First-principles data

We ran r2SCAN+rVV10 with HSE06 band edges on a zircon-type YVO₄(100)/rhombohedral KSmS₂(0001) stack (remark: 4f levels left out) and found that its valence band offset (YVO₄ relative to KSmS₂) is -3.88 eV and its conduction band offset (YVO₄ relative to KSmS₂) is -2.52 eV.